Calculated properties

## gas-phase NbCl₅ + GeH₃ abstraction product complex before separation into NbCl₄ and GeH₃Cl, doublet
ωB97X-D3(BJ) results
Nb-Cl distance (bond that the reaction breaks): 2.73 Å
Nb-Cl Mayer bond order (bond that the reaction breaks): 0.35
Ge-Cl distance (bond that the reaction forms): 2.20 Å
Ge-Cl Mayer bond order (bond that the reaction forms): 0.82